First-principles data

Q: What does r2SCAN molecular dynamics give for a recoil event initiated on the tungsten sublattice of WSe2 (tungsten diselenide) (2H polytype (6 Se neighbours), 150-atom box at 0 K on the r2SCAN+rVV10 lattice, knock-on velocity parallel to [-1 0.5 0.5 0.29], 24° from head-on at a bonded neighbour, clearing the Se atom 2.3 Å ahead by 1.0 Å)?
A: The greatest kinetic energy of any other atom (after a recoil of 29.7 eV) is 12.5 eV, the greatest kinetic energy of any other atom (after a recoil of 32.6 eV) is 13.8 eV and the greatest kinetic energy of any other atom (after a recoil of 35.7 eV) is 15.1 eV.

Task: estimate the transition-state theory on r2SCAN+rVV10 result for the reaction GeCl2(g) + Cl* → GeCl3* (insertion in a surface bond) at a surface Ge atom on (110) face of germanium capped with chlorine atoms (lateral cell area of 1.36 nm²) (remark: not checked against measurements; includes the strain of a crowded layer).
Answer: log10 of the rate of crossing the barrier in s⁻¹ (from the gas at 1 Torr, per free site, 300 °C) -5.8, log10 of the rate of crossing the barrier in s⁻¹ (from the gas at 1 Torr, per free site, 400 °C) -4.8, log10 of the rate of crossing the barrier in s⁻¹ (from the gas at 1 Torr, per free site, 500 °C) -4.1, log10 of the rate constant of crossing the barrier in s⁻¹ (from the adsorbed state, 300 °C) 1.6, log10 of the rate constant of crossing the barrier in s⁻¹ (from the adsorbed state, 400 °C) 3.1 and log10 of the rate constant of crossing the barrier in s⁻¹ (from the adsorbed state, 500 °C) 4.1

Q: What does RPBE give for GaSb (gallium antimonide) (F-43m) (tensile axis ∥ [211], all other σ_ij = 0)?
A: The true tensile stress (at 15% tensile strain) is 7.13 GPa, the true tensile stress (at 17.5% tensile strain) is 7.33 GPa and the true tensile stress (at 20% tensile strain) is 7.06 GPa.

Q: What does HSE06 (partly with r2SCAN force constants) + T-matrix and Boltzmann transport give for an Y atom occupying a Si lattice site (Y(Si)) in 4H-silicon carbide (4H polytype, quasi-cubic Si site, q = 0, spin moment 1 μ_B, isotropic average) (remark: the same calculation in r2SCAN missed its lab check; leaves out scattering by the defect's spin or reorientation; rough, as its electronic state depends on the k-points)?
A: The threshold defect concentration (lowering the lattice thermal conductivity at 300 K by 10%) is 1.2e+18 cm⁻³ and the threshold defect concentration (lowering the lattice thermal conductivity at 300 K by 50%) is 2.9e+19 cm⁻³.

Q: What does optB88-vdW//rev-vdW-DF2 give for the reaction H2* → 2 H* on Mo(110) precovered with 12.5 CO per nm² (1.12 nm² cell) (remark: the same calculation in rev-vdW-DF2 missed its lab check on clean surfaces' barriers; getting through the layer probably has a higher barrier)?
A: The reverse activation barrier from the separately adsorbed products is 1.57 eV.

Task: estimate the GGA-PBEsol result for the band of the rock of CH3 bonded to In (the lower in wavenumber of 2 such; 3 modes per cell) at the reacting site after the step InMe3 → InMe2* + Me* on adsorbate-free Ru(0001) (A_cell = 1.0 nm²) (remark: not checked against measurements; the product may have lower forms).
Answer: infrared intensity (per cell, field normal to the surface) 0.5 km/mol

Q: What does harmonic transition-state theory on RPBE//rev-vdW-DF2 give for Ta(CH3OH)(CH3O)4N* → Ta(CH3O)4N* + CH3OH* on TaN(10-11) (ε phase, N-term.) (remark: the barrier may be far too high, as the path may not begin at the reactant's lowest pose)?
A: The log10 of the forward rate constant in s⁻¹ (200 °C) is 13.0, the log10 of the forward rate constant in s⁻¹ (300 °C) is 13.1, the log10 of the forward rate constant in s⁻¹ (400 °C) is 13.1 and the log10 of the backward rate constant in s⁻¹ (300 °C, per site at unit coverages) is -1.2.

Task: estimate the r2SCAN meta-GGA result for diffusion of As-site Te via As vacancies in GaAs (gallium arsenide) (path: the lowest for long-range travel, charge -2).
Answer: migration barrier 3.22 eV

Task: estimate the HSE06 hybrid DFT result for the complex formed by the H interstitial and an Al atom occupying a Zr lattice site (H(i)–Al(Zr)) in baddeleyite (zirconia) (charge -1, spin 1/2, about C1 symmetry, nucleus: Zr with 7 O at 2.05 to 2.30 Å, 5.79 Å from the atom with the most spin) (remark: hardly checked against measurements for such a metal; this charge is never the stable one; much of the isotropic part may be the PAW potential's error; the isotropic part is numerically unsure by about 3 MHz; the orbital term is left out, and may be large; the isotropic part lacks core polarization).
Answer: isotropic ⁹¹Zr hyperfine coupling a -6.06 MHz

Q: What does transition-state theory on r2SCAN+rVV10 give for a single In atom adsorbed at an A-type, square-microfaceted step of Cu(111) (remark: this method missed its lab check on barriers; the prefactor is assumed, and may be tenfold off)?
A: The rate per path of descending the step by exchange (25 °C) is 120000 s⁻¹, the rate per path of descending the step by exchange (100 °C) is 2.9e+06 s⁻¹, the rate per path of descending the step by exchange (250 °C) is 1.1e+08 s⁻¹ and the rate per path of descending the step by exchange (400 °C) is 8.1e+08 s⁻¹.

Q: What does optB88-vdW//rev-vdW-DF2 give for Ti(CH3CH(CH3)O)4 + 2 SiH3Cl → TiSi2 + 4 CH3C(CH3)O + 4 H2 + 2 HCl, with TiSi2 as the solid and all other species gaseous (remark: this method missed its lab check, putting depositions too far uphill)?
A: The electronic reaction energy is 7.33 eV, the reaction free energy with each gas at 1 bar (200 °C) is 1.81 eV, the reaction free energy with each gas at 1 bar (300 °C) is 0.83 eV and the reaction free energy with each gas at 1 bar (400 °C) is -0.15 eV.

Task: estimate the GGA-PBEsol result for the band of the wag of NH2 bonded to Hf (one mode per cell) at the reacting site after the step O-HfBr3* + NH3 → O-HfBr2(NH2)* + HBr (earlier: HfBr4 binds at O-H and loses Br as HBr) on SiO2(101) (α-cristobalite, 4.9 single silanols/nm²) (A_cell = 1.6 nm²) (remark: not checked against measurements; another conformer than in r2SCAN+rVV10; the product may have lower forms; less sure, as it couples to atoms that were held).
Answer: infrared intensity (per cell, field normal to the surface) 22 km/mol

Task: estimate the HSE06 hybrid DFT result for nitrogen substituting for oxygen near the interface of amorphous HfO2 on amorphous InGaZn4O7 (a-HfO2 side, 0.7 Å from interface 2, site with 3 Hf nearest neighbors) (remark: one site in one model; includes a wider rearrangement of the stack; not converged with the cell's size; its depth differs with its charge; this method missed its lab check).
Answer: effective correlation energy U (charge +2) -0.14 eV

Q: What does B3LYP-D4/C-PCM give for the aqueous cleavage of the Si-N bond of Si(OPO(OH)2)(OH)2-NHSiH3 (a cluster model of nitride in phosphoric acid) by F⁻ with NH4⁺ (associative mechanism, 3 additional explicit waters, preformed etchant complex at 1 mol/L) (remark: this method missed its lab check; a deeper minimum may come first, from which it would be higher; ωB97M-V's Si-N barriers are far below those from measured etch rates)?
A: The Gibbs energy rise at 25 °C (between the two points that set ωB97M-V's barrier) is 41.6 kJ/mol.

Task: estimate the r2SCAN+rVV10 on r2SCAN geometries result for interstitial Co in amorphous Ta3N5 (E_F = (E_VBM + E_CBM)/2) (remark: not checked against measurements; a learned potential made the glass).
Answer: most stable charge state 2 e

Task: estimate the ωB97M-V/SMD//B3LYP-D4 result for hydrolysis of the Si–O bond in the SiO2 cluster model SiF3-OSiH3 by H2O in aqueous solution (1 additional explicit water molecule(s), neat water, associative pathway) (remark: this method missed its lab check; no saddle was found, so a constrained structure stands in for it).
Answer: Gibbs energy of the first transition state relative to the separated reactants (Si-O forms, 25 °C) 19.8 kJ/mol

Q: What does HSE06-D3(BJ) on r2SCAN+rVV10 geometries give for a bilayer of GaSe-type GaInS2 (S-In-Ga-S from the bottom) on GaSe in AbbA AbbA stacking (sites labeled bottom to top, uppercase for anions and lowercase for cations, strained to the same lattice parameter) (remark: not checked against measurements)?
A: The electrostatic potential step (vacuum above minus below) is 378.3 mV.

Q: What does r2SCAN+rVV10 give for the reaction Se-Se + HBr → Se-Br + H-Se of one molecule with one Se-Se bond in GeSe2 (amorphous) (typical homopolar bond of 2.34 Å, target Se with 1 Se and 1 Ge neighbours, departing Se with 1 Se and 1 Ge neighbours, making 102° with the bond) (remark: barely checked against measurements; a learned potential made the glass; probably about 0.2 eV too low, to judge by coupled cluster on molecules; the highest of 2 saddles; the attacked bond doesn't fully break)?
A: The transition-state energy (relative to the free gas and the empty glass) is 1.28 eV and the activation barrier (from the molecule's lowest state beside the bond) is 1.76 eV.

Task: estimate the detailed balance with unit sticking on rev-vdW-DF2 result for Ir(C2H4)2Cp adsorbed on Ir(100) (remark: this method missed its lab check on binding energies).
Answer: log10 of the desorption rate constant in s⁻¹ (200 °C) 0.5, log10 of the desorption rate constant in s⁻¹ (300 °C) 3.5 and log10 of the desorption rate constant in s⁻¹ (400 °C) 5.5

Task: estimate the RPBE on r2SCAN geometries result for a Rh atom occupying a Si lattice site (Rh(Si)) in Ni2Si (dinickel silicide) (Pnma) (remark: not checked against measurements).
Answer: solution energy (against bulk Rh and bulk Si) 2.06 eV

Q: What does RPBE on r2SCAN geometries give for a Bi atom occupying a N lattice site (Bi(N)) in VN (vanadium nitride) (P-6m2) (remark: not checked against measurements)?
A: The solution energy (against bulk Bi and N2) is 13.06 eV.

Task: estimate the r2SCAN meta-GGA result for an O atom (bonded to 3 Ga; 3.30 Å from the defect) at an O vacancy (charge +2; the missing O was bonded to 3 Ga; nearest metals Ga at 2.2 Å, Ga at 2.4 Å, Ga at 2.5 Å, Ga at 2.5 Å and Ga at 2.8 Å) in amorphous Ga-Zn oxide (Ga:Zn = 5:1) (remark: such values missed their lab check; a learned potential made the glass; includes a lasting rearrangement of the glass).
Answer: quadrupole coupling C_Q of ¹⁷O 6.54 MHz and field-gradient asymmetry η 0.14

Q: What does r2SCAN with half a core hole give for an O atom (neighbours Ga at 1.86 Å (which has 4 O), Ga at 1.88 Å (5 O), Zn at 1.96 Å (4 O)) in non-crystalline Ga-Zn oxide of metal composition Ga:Zn = 1:2 (pristine structure from quench run 5, 1 eV line broadening, absolute energy scale set by the measured peak of ZnO) (remark: not checked against measurements; a learned potential made the glass)?
A: The peak cross-section of the O K-edge absorption (1st of 2 peaks) is 1.20 Mb and the peak cross-section of the O K-edge absorption (2nd of 2 peaks) is 1.07 Mb.

Q: What does r2SCAN+rVV10 give for rock salt AlN with Be on 12.5% of the cation sites and Ge on 12.5% of the cation sites (stress-free, one quasi-random Al36Be6Ge6N48 cell)?
A: The volume per cation site is 16.45 Å³.